Computed values

Al3Pt2 (P-3m1) was studied in RPBE (remark: not checked against measurements), where its aa component of the squared intraband plasma frequency, (ħω_p,aa)² equals 33.9 eV² and its squared Drude plasma frequency (ħω_p)² along c equals 17.8 eV².
RuO4 adsorbed on OH-terminated α-cristobalite SiO2(101) (single silanols, 4.9 OH/nm²) (1.63 nm² cell, gas at 10 Pa) was studied in transition-state theory on ωB97M-V//r²SCAN+rVV10 (remark: not checked against measurements), where its log10(θ) at adsorption-desorption equilibrium for the intact molecule, 250 °C, reactions ignored equals -7.9.